* spinel cadmium indium selenide, neutral Cd antisite on the In site, 28 atoms/cell: DFT (r2SCAN) average outward displacement of the defect's nearest neighbors 0.030 Å, max. displacement of host atoms 0.034 Å
* Pb5Se3Te2 in Immm, neutral Pb vacancy (site 3 of 3), 30-atom cell: DFT (r2SCAN) average outward displacement of the defect's nearest neighbors 0.018 Å, max. displacement of host atoms 0.164 Å
* HfW2TiO8 in Imm2, neutral O vacancy (site 1 of 4), 36-atom cell: DFT (r2SCAN) average outward displacement of the defect's nearest neighbors 0.000 Å, max. displacement of host atoms 0.103 Å
* ordered Ta0.5Nb0.5P in C2, neutral missing Ta atom (site 2 of 2), 36 atoms/cell: DFT (r2SCAN) average outward displacement of the defect's nearest neighbors -0.015 Å, max. displacement of host atoms 0.071 Å
* SrAu3Ag2 in P6/mmm, neutral Au vacancy, 36-atom cell: DFT (r2SCAN) average outward displacement of the defect's nearest neighbors -0.056 Å, max. displacement of host atoms 0.092 Å
* SnGe9Si2 in P-4m2, neutral Ge antisite on the Sn site, 48 atoms/cell: DFT (r2SCAN) average outward displacement of the defect's nearest neighbors -0.127 Å, max. displacement of host atoms 0.128 Å
* Ba2MgAg3Zn4 in P-4m2, neutral Ag antisite on the Zn site (site 2 of 3), 30 atoms/cell: DFT (r2SCAN) average outward displacement of the defect's nearest neighbors 0.105 Å
* LaAu4ZnAl2 in R-3m, neutral Al vacancy, 32-atom cell: DFT (r2SCAN) average outward displacement of the defect's nearest neighbors 0.015 Å, max. displacement of host atoms 0.171 Å
* HfZr2TiN4 in C2/m, neutral Ti vacancy, 32-atom cell: DFT (r2SCAN) average outward displacement of the defect's nearest neighbors 0.134 Å, max. displacement of host atoms 0.136 Å
* ZrWMo2S8 in P-6m2, neutral missing S atom (site 2 of 4), 36 atoms/cell: r2SCAN+rVV10 average outward displacement of the defect's nearest neighbors -0.011 Å, max. displacement of host atoms 0.066 Å
* Ta5Cr in Cmmm, neutral missing Ta atom (site 3 of 3), 24 atoms/cell: DFT (r2SCAN) average outward displacement of the defect's nearest neighbors -0.027 Å, max. displacement of host atoms 0.127 Å
* RbSO2H in C2/m, neutral O vacancy (site 2 of 3), 40-atom cell: DFT (r2SCAN) average outward displacement of the defect's nearest neighbors 0.036 Å, max. displacement of host atoms 0.135 Å
* NbRu3Ge2 in P4/mmm, neutral missing Ge atom, 24 atoms/cell: DFT (r2SCAN) average outward displacement of the defect's nearest neighbors 0.042 Å, max. displacement of host atoms 0.143 Å
* WMoAs2Br2 in P3m1, neutral missing As atom (next to 3 Mo), 24 atoms/cell: r2SCAN+D3(BJ) average outward displacement of the defect's nearest neighbors -0.009 Å, max. displacement of host atoms 0.103 Å
* In2Ga2SnO8 in C2/m, neutral In antisite on the Ga site, 39 atoms/cell: DFT (r2SCAN) average outward displacement of the defect's nearest neighbors 0.131 Å, max. displacement of host atoms 0.223 Å
* Fe3Co2Pd4Ni3 in Pmm2, neutral Pd antisite on the Co site (next to 2 Co, 4 Fe and 6 Pd), 48 atoms/cell: DFT (r2SCAN) average outward displacement of the defect's nearest neighbors 0.045 Å, max. displacement of host atoms 0.060 Å